Simulation summary

We ran rev-vdW-DF2 on Al(CH3CH(CH2)CH3)3 adsorbed on Al/Ni-terminated NiAl(110) precovered with 1.8 dmap per nm² (1.64 nm² cell, dmap: 1-dimethylamino-2-propoxide) and found that its d<sub>max</sub>(Al-C) within the adsorbate is 1.99 Å and its longest carbon-carbon bond length in the adsorbate is 1.55 Å.